Calculations on HfTi<sub>5</sub>CuTe<sub>2</sub> (Amm2) with r2SCAN yield a mean distance from Ti to its 11 nearest neighbours of 2.972 Å. Calculations on Zr<sub>5</sub>TiPt<sub>4</sub>Ni<sub>2</sub> (Pm) with PBEsol yield a mean distance from Ti to its 11 nearest neighbours of 2.887 Å and a mean distance from Zr to its 11 nearest neighbours of 2.988 Å.